DFT results

Co at the Σ11 (332)[1-10] symmetric tilt grain boundary in fcc Cu, 0.83 solute atoms per nm² by GGA-PBEsol (remark: the same calculation in r2SCAN missed its lab check; the solute's site lies off the boundary plane) -> segregation energy at the most favorable segregation site, referenced to the lowest-energy bulk Cu site (negative means segregation is favorable) 0.01 eV
Al diffusion along the coincidence interface of Cu(111) with β-Si3N4(0001), matched at 9:1 surface cells, rotated by 0°, Si3N4 strained by -0.3% and -0.3% by RPBE (remark: the same calculation in r2SCAN missed its lab check; an idealized interface) -> E_segr vs the solute in its ground-state site in bulk Cu (<0 = bound) -0.34 eV